{"formula": "La4O", "sg": "Pm-3m", "xc": "r2SCAN+rVV10", "calculated band gap [eV]": 0.00}
{"formula": "HgMg3SeTe3", "sg": "P3m1", "xc": "r²SCAN", "calculated band gap [eV]": 1.05}
{"formula": "HgBi2F8", "sg": "C2/m", "xc": "r²SCAN", "calculated band gap [eV]": 3.72}
{"formula": "In4GaPAs4", "sg": "R3m", "xc": "HSE", "calculated band gap [eV]": 0.55}
{"formula": "ScGaAlN3", "sg": "Imm2", "case": "+1.5% uniaxial strain along [010], other dimensions held", "xc": "HSE", "calculated band gap [eV]": 2.97}
{"formula": "CaCd2ZnTe4", "sg": "I-4", "xc": "HSE", "calculated band gap [eV]": 2.07}
{"formula": "GaAl3AsSb3", "sg": "P3m1", "case": "+2.4% [0001] uniaxial strain, lateral dimensions fixed", "xc": "GGA-PBEsol", "calculated band gap [eV]": 0.00}
{"formula": "akimotoite (magnesium metasilicate)", "observed": "MgSiO3 (enstatite, Pbca): band gap = 8.8 eV (300 K, normal-incidence specular reflectance)", "xc": "HSE", "calculated band gap [eV]": 8.19}